When MnTe in P4/nmm (on the lattice of CoTe) is calculated with LDA, the net spin moment is 0.77 Bohr magnetons per atom. We ran rSCAN on MnPdSeS3 in Cm (uniaxial [010] strain of +1.6%) and found that its net spin moment is 0.49 Bohr magnetons per atom.